First-principles data

| compound | symmetry | system | theory | remark | result |
|---|---|---|---|---|---|
| Co3Ni | I4/mmm | [110] axis strained uniaxially by -1% | r2SCAN | - | lattice parameter along the a axis 3.487 Å; c 13.98 Å; theoretical density 9.202 g/cm³; mean distance to the closest neighbouring atom 2.455 Å; shortest bond length from Ni to its first coordination sphere 2.455 Å; longest Ni–neighbour distance in the first coordination sphere 2.476 Å |
| VCoGe2 | P4/nmm | - | vdW-DF2 | - | atomic volume 15.1 A^3/atom |
| PbCd4Se5 | Imm2 | [001] axis strained uniaxially by -1.5% | PBEsol | - | hole eff. mass (directional harmonic avg.) 2.705 m0; ΔE vs. the undeformed cell 0.378 meV/atom; longitudinal stress in uniaxial tension (+) or compression (−) -0.230 GPa |
| V6MnCo | Cmmm | at 2.5 GPa | HSE06 | - | near-Fermi-level density of states (DOS, window half-width ≈ 0.4 eV) 0.631 states/eV per atom |
| SnPt2S3Se3 | P3m1 | -2.4% biaxial strain parallel to (0001) | r²SCAN+D3(BJ) | - | effective mass of electrons 0.50 m0 |
| orthorhombic BeSiN2 | Pna21 | -1.5% biaxial strain in the (010) plane, other dimensions held | TASK | - | effective mass of electrons 0.45 m0 |
| Sr2TeI2 | R-3m | - | r²SCAN+D3(BJ) | - | hole eff. mass (directional harmonic avg.) 0.691 m0; Voigt–Reuss–Hill shear modulus 8.98 GPa; E_VRH 22.72 GPa; C11 36.99 GPa; C12 9.91 GPa |
| titanyl fluoride (TiOF2) | C2/c | - | r2SCAN | - | mean bond length between the Ti site and its 6 nearest neighbours 1.918 Å |
| CsCuCoS2 | I-4m2 | [001] axis strained uniaxially by +4.5% | MACE-MPA-0 (machine-learned potential) | - | ΔE vs. the undeformed cell 5.816 meV/atom; longitudinal stress in uniaxial tension (+) or compression (−) 1.926 GPa |
| LaGa3 | I4/mmm | - | HSE06 | doubtful: it includes the strain energy of another functional's geometry | formation energy -0.51 eV per atom |
| C6H18AlCl3N2 | Pnma | [100] axis strained uniaxially by +1% | r²SCAN+D4 | - | calculated electronic band gap 6.59 eV |
| LaSiTe3 | P-31m | - | rev-vdW-DF2 | - | calculated electronic band gap 0.76 eV |
| Mn5B3 | I4/mcm | - | r2SCAN | - | isotropic aggregate V_S 4.890 km s⁻¹; θ_D from elastic constants 766.6 K |
| HgCu5 | P-62m | - | r2SCAN | - | atomic volume 13.0 A^3/atom |
| NbV2P | Cmcm | - | PBEsol+DMFT | - | largest screened d-shell local moment in the paramagnetic phase 0.173 Bohr magnetons; largest equal-time local magnetic moment of any d shell 1.841 Bohr magnetons; quasiparticle mass renormalisation 1.220 |
| Ga4AlAsSb4 | Imm2 | - | r2SCAN | - | hole eff. mass (directional harmonic avg.) 0.093 m0 |